DFT results

r2SCAN+rVV10 run on bare ruthenium(0001), reaction HfCp(NMe2)3 → C11H22HfN3* + H* (by C-H scission; HfCp(NMe2)3 = (cyclopentadienyl)tris(dimethylamido)hafnium) at a full inhibitor layer of methanesulfonic acid (bound by MeSO3H → CH3SO3* + ½ H2; 5.7 per nm²), 1.57 nm² supercell (remark: not checked against measurements; a product has no bond to the surface, and might desorb; includes a rearrangement of the surface; the inhibitors move aside, over an unknown barrier) finished: ΔE_rxn (separated reactants → adsorbed products) = -0.33 eV